1. Rh(111) (clean surface), surface Rh atom (bonded to 9 Rh, and to Zn of the adsorbate; level with the adsorbate-free surface's top heavy atom; one of 3 alike) beside the adsorbed product of the step ZnEt2 → ZnEt* + Et*, adsorbate coverage of 1.01 per nm²: RPBE ΔSCF on r2SCAN+rVV10 geometries (remark: its lab check passed, but had no case like this; the product may have lower forms) core-level Rh 3d5/2 binding energy (from the Fermi level, calibrated to one measured line) 306.79 eV, core-level Rh 3d5/2 binding-energy shift (relative to the substrate's own line) -0.43 eV